compound; space group; system; functional; result; lab value
Ta2MnFeIr2Al2; P-4m2, No. 115; -; MACE-MPA-0 (machine-learned potential); "c44 127.6 GPa; Voigt-Reuss-Hill Poisson ratio ν_VRH 0.331; longitudinal sound velocity v_l (polycrystalline) 5.167 km s⁻¹; polycrystalline transverse sound velocity 2.598 km s⁻¹; θ_D from elastic constants 358.6 K"; -
C7H7NO2Te4; P21/c; -; r2SCAN+D3(BJ); volume per atom 14 A^3/atom; -
GaBSi4As2; I-4, No. 82; -; PET-MAD-S 1.6 (machine-learned potential); formation enthalpy 0.0 eV/atom; -
TaHg3; P-6m2, No. 187; -; HSE06; "c13 71.30 GPa; c33 152.4 GPa; c44 38.28 GPa; Voigt-Reuss-Hill Poisson ratio ν_VRH 0.334; longitudinal sound velocity v_l (polycrystalline) 3.099 km s⁻¹; polycrystalline transverse sound velocity 1.549 km s⁻¹"; -
BaAlO3; Pm-3m, No. 221; -; LDA; "Voigt-Reuss-Hill Poisson ratio ν_VRH 0.312; longitudinal sound velocity v_l (polycrystalline) 6.472 km s⁻¹; polycrystalline transverse sound velocity 3.386 km s⁻¹; θ_D from elastic constants 500.2 K"; -
PbMgSe2; C2/m; -; r²SCAN; computed direct band gap 1.887 eV; -
PbGe2Cl6; C2/m, No. 12; uniaxial ε_[100] = -3%, ε_⊥ = 0; rev-vdW-DF2; harmonic average of the effective mass of holes over crystal directions 2.393 m0; -
AgIn2BiSe2; I-4m2, No. 119; -; r2SCAN+SOC; volume per atom 31 A^3/atom; -
Pd2Ni; P-3m1, No. 164; -; r²SCAN; "DOS near E_F (about ±0.2 eV) 0.824 states/eV per atom; mean Fermi velocity ⟨v_F⟩ 3.933 10⁵ m/s; spin polarization ratio near the Fermi energy -69.48 %; maximum local spin moment 1.115 Bohr magnetons"; -
L21 TiCo2Al; -; -; PBEsol; "a-axis lattice constant 5.759 Å; calculated density 6.700 g/cm^3; avg. NN distance r_NN 2.494 Å; minimum distance from Ti to its nearest neighbors 2.494 Å; longest Ti bond length in the first coordination shell 2.494 Å"; a = 5.847 Å (L2_1 (Heusler))
Ag3AlB8; P6/mmm, No. 191; -; PBEsol; volume per atom 10 A^3/atom; -
Ta5Mn4Ir; P4/mmm, No. 123; -; r²SCAN; "calculated density 15.06 g/cm^3; avg. NN distance r_NN 2.641 Å; a-axis lattice constant 3.039 Å; mean distance between the iridium site and the 8 closest atoms 2.794 Å"; -